Simulation summary

| Compound | Symmetry | System | Theory | Remark | ΔE_sub [eV] |
|---|---|---|---|---|---|
| GeBi2Sb2Te7 | No. 156 | Hf substitutional on Sb (site 1 of 2), 1 in 6 | DFT-r2SCAN | doubtful: it includes the strain energy of another functional's geometry | -1.49 |
| TiHfCN | No. 119 | vanadium substitutional on Ti, 1 in 8 | PET-OMAD-S (machine-learned potential) | - | 1.55 |
| ScGeSbTe4 | R3m | Li substituting for Ge, 1 in 4 | rev-vdW-DF2 | - | -0.85 |
| MgZn2O3 | No. 156 | Al substitutional on Zn (site 4 of 4), 1 in 12 | PET-OMat-S (machine-learned potential) | - | -2.53 |
| WTiTe4 | No. 187 | Br substitutional on Te (next to 3 W), 1 in 16 | DFT (LDA) | doubtful: it includes the strain energy of another functional's geometry | -0.36 |
| LiRuN | No. 186 | Os substitutional on Ru, under +1.6% of biaxial strain in the (0001) plane (on the ordered crystal's own axes), 1 in 8 | PET-OMat-S (machine-learned potential) | - | 0.69 |
| In3GaAl2N6 | P1 | C substituting for N (site 2 of 6), 1 in 12 | SCAN | doubtful: it includes the strain energy of another functional's geometry | 3.79 |
| BN | No. 187 | S substitutional on N (site 1 of 2), 1 in 18 | DFT (LDA) | doubtful: it includes the strain energy of another functional's geometry | 7.25 |
| ordered Sn0.5Ge2.5N4 | No. 166 | O substitutional on N (next to 4 Ge), 1 in 16 | SevenNet-0 (machine-learned potential) | - | -2.05 |
| AgSb2AlTe5 | No. 156 | Sn substitutional on Al, 1 in 4 | DFT-r2SCAN | doubtful: it includes the strain energy of another functional's geometry | 0.36 |
| Janus SnSSe | P3m1 | P substituting for S, 1 in 9 | MACE-MPA-0+D3(BJ) (machine-learned potential) | - | 1.72 |
| ordered Ga1.5Al0.5O3 | No. 146 | In substitutional on Al, 1 in 4 | DFT-r2SCAN | doubtful: it includes the strain energy of another functional's geometry | 4.52 |
| ScZnAlO4 | No. 160 | Hg substitutional on Al, 1 in 4 | SevenNet-0 (machine-learned potential) | - | 8.06 |
| WGe2 | No. 71 | Ta substitutional on W, under +0.8% of biaxial strain in the (100) plane, 1 in 9 | DFT-PBE | - | -0.78 |
| HfSSe | No. 156 | Br substitutional on Se, 1 in 9 | DFT-PBEsol | doubtful: it includes the strain energy of another functional's geometry | -0.31 |
| 1T-NiTe2 | No. 164 | Pt substitutional on Ni, 1 in 9 | DFT-PBEsol | doubtful | -0.29 |
| Al4P2AsSb | No. 160 | Si substitutional on Sb, 1 in 4 | DFT-PBE | - | 0.37 |
| PbTiO3 | No. 6 | Ga substitutional on Pb, 1 in 6 | DFT-PBE | - | 0.82 |
| ZrAl3 | No. 12 | Sn substitutional on Al (site 3 of 3), 1 in 24 | DFT-r2SCAN | doubtful: it includes the strain energy of another functional's geometry | 0.84 |
| ordered Ga0.5Al0.5As | No. 156 | Hg substitutional on Ga (site 3 of 3), 1 in 9 | DFT-r2SCAN | doubtful: it includes the strain energy of another functional's geometry | 1.79 |
| ordered Hf0.5Zr0.5Se2 | No. 164 | Cl substitutional on Se (site 4 of 4), 1 in 24 | PBE+D3(BJ) | - | -0.48 |
| ordered Sc0.75Al0.25N | No. 65 | C substitutional on N (next to 1 Al and 5 Sc), 1 in 16 | DFT-PBE | doubtful: it includes the strain energy of another functional's geometry | 3.80 |
| AlBAs2 | No. 160 | S substitutional on As (next to 1 B), 1 in 14 | optB86b-vdW | doubtful: it includes the strain energy of another functional's geometry | -0.77 |
| ordered K0.4Na0.6Br | No. 139 | Cs substitutional on K, 1 in 10 | DFT-PBEsol | - | 0.29 |
| Si2GeN4 | No. 11 | O substitutional on N (site 4 of 4), 1 in 16 | DFT (LDA) | - | -0.37 |
| GeSi6 | No. 8 | Sb substitutional on Ge (site 2 of 2), 1 in 6 | AM05 | doubtful: it includes the strain energy of another functional's geometry | 1.06 |
| InGa5N6 | No. 156 | C substitutional on N (site 1 of 6), 1 in 18 | WC | doubtful: it includes the strain energy of another functional's geometry | 3.74 |
| TiSnS2Se2 | P2/m | Al substituting for Sn, 1 in 4 | rev-vdW-DF2 | - | -1.45 |
| Ta5NbN3 | No. 8 | S substitutional on N (site 2 of 2), 1 in 9 | DFT-r2SCAN | doubtful: it includes the strain energy of another functional's geometry | 3.67 |
| Mo2S3Se | P3m1 | Cl substituting for S (site 1 of 3), 1 in 12 | DFT-r2SCAN | doubtful: it includes the strain energy of another functional's geometry | 1.14 |
| fcc Ag | - | Au substitutional, 1 in 27 | SCAN | doubtful: it includes the strain energy of another functional's geometry | -0.30 |
| CdGe2SiTe5 | No. 156 | Al substitutional on Cd, 1 in 4 | SevenNet-l3i5 (machine-learned potential) | doubtful: it includes the strain energy of another functional's geometry | -0.77 |